Computed values

wurtzite GaN (P63mc), Ge on Ga's site next to interstitial H, charge 0, Cs symmetry, local vibrational mode: the 2nd highest of 3 | PBEsol at r²SCAN's lattice | harmonic wavenumber 1333 cm-1